First-principles data

Compound & Symmetry & Case & Theory & Remark & Result \\
\hline
silver arsenate & R3c, no. 161 & +0.5% uniaxial strain along [11-20] & MACE-MPA-0 (machine-learned potential) & - & ΔE vs. the undeformed cell 0.035 meV/atom; longitudinal stress in uniaxial tension (+) or compression (−) 0.152 GPa \\
Ag$_{2}$BeSiS$_{4}$ & P1, no. 1 & - & ωB97X & doubtful: it includes the strain energy of another functional's geometry & total energy with respect to the I$\bar{4}$-ordered phase 39.88 meV/atom \\
Ni3Co3Ga2 & Pmmm & +2.4% biaxial strain in the (001) plane & CHGNet 0.3.0 (machine-learned potential) & - & ΔE vs. the undeformed cell 2.741 meV/atom; average in-plane stress (tensile positive) 1.539 GPa \\
Bi$_{3}$Ca$_{3}$As$_{2}$PS$_{3}$ & Cm, no. 8 & - & PBEsol & - & directionally averaged hole effective mass (harmonic mean) 0.407 mₑ \\